DFT (LDA) predicts that ordered InP0.5Sb0.5 (space group R3m) (remark: without LO-TO splitting) has a highest Γ-point phonon frequency of 303 cm-1.